Simulation summary

r²SCAN+U run on AgCo₂F₆ (#2) finished: rms displacement along one axis at 0 K (Ag) = 0.039 Å, rms displacement along one axis at 0 K (Co) = 0.044 Å, rms displacement along one axis at 0 K (F) = 0.066 Å
DFT-r2SCAN run on Ba₂LaAsO₆ (#225) finished: rms displacement along one axis at 0 K (Ba) = 0.038 Å, rms displacement along one axis at 0 K (La) = 0.030 Å, rms displacement along one axis at 0 K (As) = 0.032 Å, rms displacement along one axis at 0 K (O) = 0.062 Å
DFT-r2SCAN run on Sr3Lu4O9 (R3) finished: rms displacement along one axis at 0 K (Sr) = 0.041 Å, rms displacement along one axis at 0 K (Lu) = 0.029 Å, rms displacement along one axis at 0 K (O) = 0.059 Å
DFT-r2SCAN run on Gd₂NCl₃ (#60) finished: rms displacement along one axis at 0 K (Gd) = 0.034 Å, rms displacement along one axis at 0 K (N) = 0.055 Å, rms displacement along one axis at 0 K (Cl) = 0.061 Å
DFT-r2SCAN run on IrGe₄ (#152) finished: rms displacement along one axis at 0 K (Ir) = 0.027 Å, rms displacement along one axis at 0 K (Ge) = 0.041 Å
DFT-r2SCAN run on rubidium ozonide (#14) finished: rms displacement along one axis at 0 K (Rb) = 0.055 Å, rms displacement along one axis at 0 K (O) = 0.084 Å
DFT-r2SCAN run on Sn(PO₄)F (#62) finished: rms displacement along one axis at 0 K (Sn) = 0.032 Å, rms displacement along one axis at 0 K (P) = 0.040 Å, rms displacement along one axis at 0 K (O) = 0.061 Å, rms displacement along one axis at 0 K (F) = 0.062 Å
r²SCAN+U run on Mg₄FeO₅ (#2) finished: rms displacement along one axis at 0 K (Mg) = 0.047 Å, rms displacement along one axis at 0 K (Fe) = 0.039 Å, rms displacement along one axis at 0 K (O) = 0.052 Å
DFT-r2SCAN run on Ti₅Ge₃O (#193) finished: rms displacement along one axis at 0 K (Ti) = 0.040 Å, rms displacement along one axis at 0 K (Ge) = 0.037 Å, rms displacement along one axis at 0 K (O) = 0.056 Å
r²SCAN+rVV10 run on YPSe₃S (#2) finished: rms displacement along one axis at 0 K (Y) = 0.044 Å, rms displacement along one axis at 0 K (P) = 0.048 Å, rms displacement along one axis at 0 K (Se) = 0.047 Å, rms displacement along one axis at 0 K (S) = 0.054 Å
r²SCAN+rVV10 run on HgCdS₂ (#122) finished: rms displacement along one axis at 0 K (Hg) = 0.049 Å, rms displacement along one axis at 0 K (Cd) = 0.048 Å, rms displacement along one axis at 0 K (S) = 0.054 Å
DFT-r2SCAN run on AgReO4 (I41/a) finished: rms displacement along one axis at 0 K (Ag) = 0.048 Å, rms displacement along one axis at 0 K (Re) = 0.036 Å, rms displacement along one axis at 0 K (O) = 0.066 Å
DFT-r2SCAN run on CsRe(H₃PO₄)(HPO₄)₂ (#2) finished: rms displacement along one axis at 0 K (Cs) = 0.055 Å, rms displacement along one axis at 0 K (Re) = 0.031 Å, rms displacement along one axis at 0 K (H) = 0.132 Å, rms displacement along one axis at 0 K (P) = 0.047 Å, rms displacement along one axis at 0 K (O) = 0.067 Å
DFT-r2SCAN run on discandium carbide (#164) finished: rms displacement along one axis at 0 K (Sc) = 0.044 Å, rms displacement along one axis at 0 K (C) = 0.059 Å
r²SCAN+U run on Na2CrH2F8 (C2/m) finished: rms displacement along one axis at 0 K (Na) = 0.069 Å, rms displacement along one axis at 0 K (Cr) = 0.042 Å, rms displacement along one axis at 0 K (H) = 0.136 Å, rms displacement along one axis at 0 K (F) = 0.069 Å
r²SCAN+U run on MgFeF₅ (#14) finished: rms displacement along one axis at 0 K (Mg) = 0.054 Å, rms displacement along one axis at 0 K (Fe) = 0.039 Å, rms displacement along one axis at 0 K (F) = 0.065 Å